First-principles data

Mo3Nb5 [P4/mmm, No. 123], neutral V_Nb center (site 2 of 3), 32-atom cell by r²SCAN => density of states within about 0.4 eV of the Fermi energy 0.898 states/eV per atom